Calculated properties

formula; space group; system; theory; remark; result
Zr2MoSi4As2; I4/mmm; -; r2SCAN meta-GGA; -; net moment 0.00 μB per atom
La3Ni4; R-3; -; r2SCAN meta-GGA; -; net moment 0.00 μB per atom
monoclinic Cs2KB6O10Br; Cm; (111)-oriented surface; r2SCAN meta-GGA; may be polar; surface energy 0.70 J/m²
Ca2MnTiO6; P21/c; -; r2SCAN meta-GGA; -; energy of formation -3.05 eV per atom
monoclinic Ge3Te2O12; P21/c; -; r2SCAN meta-GGA; -; "electron self-trapping energy 0.04 eV; depth of the self-trapped electron's level 1.17 eV"
hexagonal dimolybdenum nitride; P63/mmc; (10-11)-oriented surface; r2SCAN meta-GGA; -; surface energy 2.94 J/m²
Hf2Zr7TlC8Sb; R3m; -; r2SCAN meta-GGA; -; volume 14.8 Å³ per atom
tetragonal Rb2TeCl4; I4/mmm; (301)-oriented surface; r2SCAN+rVV10; -; surface energy 0.22 J/m²
monoclinic MoPt3; C2/m; -; r2SCAN meta-GGA; -; "density 18.63 g/cm³; energy above competing phases 11 meV/atom; cohesive energy 5.98 eV/atom; states at Fermi level 0.73 per eV per atom"
tetragonal Mg2Ti3O2N3; I4/mmm; (001)-oriented surface; r2SCAN meta-GGA; -; surface energy 1.05 J/m²
monoclinic GdCu11(BO4)(PO4)3; Cm; -; r2SCAN meta-GGA; -; "density 5.30 g/cm³; energy above competing phases 172 meV/atom; cohesive energy 4.83 eV/atom"
tetragonal Cs2Mg24Te25; I-4m2; -; r2SCAN+rVV10; -; net moment 0.00 μB per atom
RbDySe2; R-3m; (10-17) surface; r2SCAN+rVV10; -; surface energy 0.53 J/m²
cubic Fe8Co16Sn7B; Fm-3m; -; DFT (PBEsol); -; "shear modulus 61 GPa; Young's modulus 165 GPa"
orthorhombic rubidium disilicate; Ibam; -; HSE06 hybrid DFT; -; calculated band gap 5.89 eV
monoclinic NaCaZrNbO6; P21; -; HSE06 hybrid DFT; -; calculated least direct gap 4.82 eV